Task: estimate the HSE06 (partly with r2SCAN force constants) + T-matrix and Boltzmann transport result for substitutional Mn on the Si site (MnSi) in 4H-silicon carbide (4H polytype, quasi-cubic (k) Si site, charge -2, 5 unpaired electrons, no free-carrier scattering, 1e20 defects/cm³, 300 K, relaxation-time approximation) (remark: the same calculation in r2SCAN missed its lab check on dopants that give free carriers; the defect's scattering is probably a little low; leaves out scattering by the defect's spin or reorientation).
Answer: phonon frequency at 50% thermal conductivity accumulation 2.6 THz and phonon mean free path (MFP) at which cumulative κ reaches 50% of the total 1800 nm